We ran r2SCAN+rVV10 on a surface Rh atom (bonded to 9 Rh, and to C and Al of the adsorbate; 0.2 Å above the adsorbate-free surface's top heavy atom) beside intact adsorbed AlMe2(OiPr) on pristine Rh(111) (coverage 1.01 per nm²) (remark: partly dissociated, with a bond stretched by over 18%; at best metastable, as a reacted form is lower) and found that its Rh-Rh bond length (min) is 2.66 angstrom, its maximum Rh–Rh bond length is 2.82 angstrom, its interatomic distance of the Rh-C bond (substrate to adsorbate) is 2.14 angstrom and its interatomic distance of the Rh-Al bond (substrate to adsorbate) is 2.50 angstrom.